First-principles data

Within PBEsol+D3(BJ), a sheet of orthorhombic SiP2 in Pnma (1 layer) is found to have an electron affinity of 4.26 eV.

KAt(1 1 0) surface in Fm-3m (slab thickness = 12.7 Å) was studied in HSE06, where its electron affinity equals 2.09 eV.

Within r²SCAN, Al2BP2As(1 0 0) surface in I-4m2 (slab thickness = 7.3 Å) is found to have an electron affinity of 4.74 eV.

Within GGA-PBEsol, In2SrP2(11-20) surface in R-3m (slab thickness = 4.1 Å) is found to have an electron affinity of 2.73 eV.

Within HSE12+SOC, a sheet of SbSeCl in R-3m (3 ML) (remark: doubtful) is found to have an electron affinity of 5.27 eV.

Cs2SeCl6(1 1 0) surface in Fm-3m (slab thickness = 10.9 Å) was studied in optB88-vdW, where its electron affinity equals 3.89 eV.

Within HSE06, a sheet of Sn2TiS6 is found to have an electron affinity of 5.97 eV.

Within HSE06, TaTlF6(11-20) surface in R-3m (slab thickness = 11.6 Å) is found to have an electron affinity of 3.31 eV.

TbOCl(1 0 0) surface in P4/nmm (slab thickness = 3.9 Å) was studied in r²SCAN, where its electron affinity equals 3.84 eV.

Within r²SCAN, Zn3HgSSe3(0 1 0) surface in Cm (slab thickness = 8.0 Å) is found to have an electron affinity of 4.08 eV.

A sheet of Ca2MnI6 in R-3 (1 layer) was studied in r2SCAN+rVV10, where its electron affinity equals 3.45 eV.

In2CuAgTe4(1 0 0) surface in I-42m (slab thickness = 6.3 Å) was studied in HSE06, where its electron affinity equals 4.28 eV.

HgCd2O3(0 1 0) surface in Imm2 (slab thickness = 5.4 Å) was studied in HLE17, where its electron affinity equals 5.65 eV.

A substitutional Ta impurity at the Zr site in a sheet of TiZrI4 (substitution level 1/6) was studied in HSE06 (remark: doubtful), where its electron affinity equals 3.37 eV.

Within HSE06, TlKSe3(1 1 0) surface in Cmc2_1 (slab thickness = 18.0 Å) is found to have an electron affinity of 3.66 eV.

Within SCAN+rVV10, the neutral Te vacancy in a sheet of TeAsCl (36-atom simulation cell) (remark: doubtful) is found to have an electron affinity of 4.97 eV.

Within r²SCAN, Cu2BeI4(1 0 1) surface in I-42m (slab thickness = 10.5 Å) is found to have an electron affinity of 2.33 eV.

Within HSE06, ZrHg3Se2Br6(0 0 1) surface in P2_1/c (slab thickness = 20.3 Å) is found to have an electron affinity of 4.33 eV.

The neutral S vacancy (3-fold site) in a sheet of Sb2S3 (30-atom simulation cell) was studied in HSE06@PBE (remark: doubtful), where its electron affinity equals 3.95 eV.

Within r2SCAN+rVV10, ZnKP(11-20) surface in P-6m2 (slab thickness = 6.0 Å) is found to have an electron affinity of 2.66 eV.

Within GGA-PBEsol, SrCO3(1 1 0) surface in Ama2 (slab thickness = 10.7 Å) is found to have an electron affinity of 1.29 eV.

The (11-20) surface of InAl3BAs5 in R3m (7.9 Å film) was studied in r2SCAN+D3(BJ)-ATM, where its electron affinity equals 4.09 eV.

Sr2NF(0 0 1) surface in Fd-3m (slab thickness = 13.2 Å) was studied in vdW-DF2, where its electron affinity equals 2.43 eV.

Within HSE12, BaTeSe2(0 0 1) surface in C2/c (slab thickness = 7.2 Å) is found to have an electron affinity of 3.84 eV.